At the r2SCAN+U level, LiCo2TeO6 [P1] shows a 300 K effective density of valence-band states NV of 4.5e+20 per cm³, an energy offset ΔE to the next same-spin valence band of 0.02 eV and a separation of the valence-band edges of the two spin channels of 0.09 eV.